Computed values

rVV10 predicts that a neutral Mo-on-Se antisite defect (site 2 of 3) in WMoSSe3 [No. 25] (48-atom cell) has a total magnetic moment per cell of 2 Bohr magnetons and a maximum local spin moment of 1.591 Bohr magnetons.
r²SCAN+rVV10 gives a neutral Cl vacancy (site 1 of 5) in La2Cl5At [Pm] (32-atom cell) a total magnetic moment per cell of 1 Bohr magnetons and a maximum local spin moment of 0.152 Bohr magnetons.
r²SCAN+rVV10 predicts that a vanadium substitutional on Ge (6-fold site) in orthorhombic CaGe2O5 (1 in 8) has a total magnetic moment per cell of 1 Bohr magnetons and a maximum local spin moment of 0.846 Bohr magnetons.
rVV10 predicts that a Ge substitutional on Ga (site 4 of 7) in Ga7AlSe7S [No. 156] (1 in 21) (remark: doubtful) has a total magnetic moment per cell of 0.249 Bohr magnetons and a maximum local spin moment of 0.034 Bohr magnetons.
r²SCAN+D3(BJ) gives a Ga substitutional on Zn in Ca5ZnO6 [No. 12] (1 in 4) a total magnetic moment per cell of 1 Bohr magnetons and a maximum local spin moment of 0.334 Bohr magnetons.
r2SCAN predicts that a Br substitutional on S in UOS [No. 129] (1 in 8) has a total magnetic moment per cell of 17 Bohr magnetons and a maximum local spin moment of 2.166 Bohr magnetons.
LDA predicts that a neutral Sc interstitial in MgSc2MoO6 [No. 146] (40-atom cell) has a total magnetic moment per cell of 9 Bohr magnetons and a maximum local spin moment of 1.176 Bohr magnetons.
BLYP predicts that a Rh substitutional on Sn in ilmenite-type CdSnO3 (1 in 8) has a total magnetic moment per cell of 1 Bohr magnetons and a maximum local spin moment of 0.543 Bohr magnetons.
r2SCAN gives a F substitutional on O (site 7 of 7) in CaMnP2O7 [No. 2] (1 in 28) a total magnetic moment per cell of 19 Bohr magnetons and a maximum local spin moment of 4.585 Bohr magnetons.
r2SCAN gives a neutral Sc-on-Sr antisite defect in BaSr2Sc2O6 [No. 139] (33-atom cell) (remark: doubtful) a total magnetic moment per cell of 0.500 Bohr magnetons and a maximum local spin moment of 0.036 Bohr magnetons.
PBEsol+U gives a Fe substitutional on Ta (site 2 of 2) in SrTa4O11 [No. 182] (1 in 8) a total magnetic moment per cell of 3.001 Bohr magnetons and a maximum local spin moment of 3.503 Bohr magnetons.
PBEsol+SOC predicts that a neutral vacancy on the Al sublattice (site 1 of 2) in ScAl3N4 [No. 38] (64-atom cell) has a total magnetic moment per cell of 3 Bohr magnetons, a maximum local spin moment of 0.489 Bohr magnetons and a maximum absolute m_orb over all atomic sites of 0.001 Bohr magnetons.
r²SCAN+rVV10 gives a Zn substitutional on In in ScCd3InO6 [No. 160] (1 in 4) (remark: doubtful: the moment doesn't fit the electron count, so bands are partly filled on this k-mesh) a total magnetic moment per cell of 0.833 Bohr magnetons and a maximum local spin moment of 0.088 Bohr magnetons.
r2SCAN gives an As substitutional on S (site 1 of 4) in CdHgSSe [No. 8] (1 in 8) (remark: doubtful) a total magnetic moment per cell of 0.437 Bohr magnetons and a maximum local spin moment of 0.126 Bohr magnetons.
MS1 predicts that a Si substitutional on O in rock-salt CaO [No. 225] (1 in 16) has a total magnetic moment per cell of 2 Bohr magnetons and a maximum local spin moment of 0.512 Bohr magnetons.
r²SCAN+D3(BJ) gives a N substitutional on O in Pd2OCl2 [No. 141] (12.5% N) (remark: doubtful: the moment doesn't fit the electron count, so bands are partly filled on this k-mesh) a total magnetic moment per cell of 0.875 Bohr magnetons and a maximum local spin moment of 0.099 Bohr magnetons.
rVV10 gives Bi2CN17 [No. 1] (middle pair) a total magnetic moment per cell of 2 Bohr magnetons and a maximum local spin moment of 0.351 Bohr magnetons.
r2SCAN predicts that a C substitutional on O (6-fold site) in BaZrO3 [No. 140] (4.17% C) has a total magnetic moment per cell of 2 Bohr magnetons.
r²SCAN+rVV10 gives a Co substitutional on Zn in ilmenite-type ZnSnO3 (1 in 8) a total magnetic moment per cell of 3 Bohr magnetons and a maximum local spin moment of 2.628 Bohr magnetons.
r2SCAN gives a Pt substitutional on Ir in SrIr2O6 [No. 162] (1 in 6) (remark: doubtful: two programs disagree under PBEsol) a total magnetic moment per cell of 3.007 Bohr magnetons.
r2SCAN predicts that a neutral P interstitial in Ga6NP5 [No. 21] (24-atom cell) has a total magnetic moment per cell of 1 Bohr magnetons and a maximum local spin moment of 0.140 Bohr magnetons.
r2SCAN predicts that a Mn substitutional on Ti (14-fold site) in Ti6CoGa2 [No. 189] (8.33% Mn) (remark: doubtful) has a total magnetic moment per cell of 0.151 Bohr magnetons.
PBEsol+U gives a F substitutional on O (5-fold site) in RbLiCrO4 [No. 159] (12.5% F) a total magnetic moment per cell of 1 Bohr magnetons and a maximum local spin moment of 1.170 Bohr magnetons.
r²SCAN+D3(BJ) predicts that an Ir substitutional on Se (site 2 of 2) in 2H epsilon-GaSe (25% Ir) (remark: doubtful: the moment doesn't fit the electron count, so bands are partly filled on this k-mesh) has a total magnetic moment per cell of 0.528 Bohr magnetons and a maximum local spin moment of 0.536 Bohr magnetons.
r²SCAN+D3(BJ) predicts that the neutral F interstitial in Ga5AlAsSb5 [No. 6] (24-atom cell) (remark: doubtful: the moment doesn't fit the electron count, so bands are partly filled on this k-mesh) has a total magnetic moment per cell of 0.704 Bohr magnetons and a maximum local spin moment of 0.148 Bohr magnetons.
r²SCAN+D4 predicts that C substituting for N (site 1 of 2) in Al4N3P [Cmc21] (1 in 18) has a total magnetic moment per cell of 1 Bohr magnetons and a maximum local spin moment of 0.361 Bohr magnetons.
PBEsol gives a neutral vacancy on the S sublattice in kononovite (NaMgSO4F) (32-atom cell) a total magnetic moment per cell of 6 Bohr magnetons, a maximum local spin moment of 1.242 Bohr magnetons and a median ħω of optical transitions of 9.355 eV.
PBEsol gives the neutral H interstitial in RbEuAsS3 [No. 14] (24-atom cell) a total magnetic moment per cell of 27 Bohr magnetons and a maximum local spin moment of 6.687 Bohr magnetons.
PBEsol predicts that a neutral Sc-on-Cr antisite defect in RbScCr2O8 [No. 12] (36-atom cell) has a total magnetic moment per cell of 1 Bohr magnetons and a maximum local spin moment of 0.343 Bohr magnetons.
WC gives a Cs substitutional on K in K2H2FeOF5 [No. 15] (1 in 8) a total magnetic moment per cell of 20 Bohr magnetons and a maximum local spin moment of 4.124 Bohr magnetons.
LDA predicts that an In substitutional on Mo (next to 1 S, 2 Se and 3 Te) in Mo3S2SeTe3 [No. 8] (1 in 15) (remark: doubtful) has a total magnetic moment per cell of 0.000 Bohr magnetons and a maximum local spin moment of 0.000 Bohr magnetons.
r2SCAN predicts that a Pb substitutional on Li (site 1 of 2) in wurtz-kesterite Li2ZnSnSe4 (1 in 8) has a total magnetic moment per cell of 1 Bohr magnetons and a maximum local spin moment of 0.166 Bohr magnetons.